Simulation summary

compound & system & functional & remark & In 3d chemical shift in binding energy, referenced to the average of all In sites in the defect-free film [eV] \\
\hline
amorphous InGaZnO$_4$ quenched at 270 K/ps & In atom (neighbours O at 2.04, 2.12, 2.16, 2.20, 2.27 and 2.36 Å; nearest metal Ga at 3.11 Å), sample 5, generated by quenching, no defect introduced & r2SCAN ΔSCF & not checked against measurements; a learned potential made the glass & -0.19 \\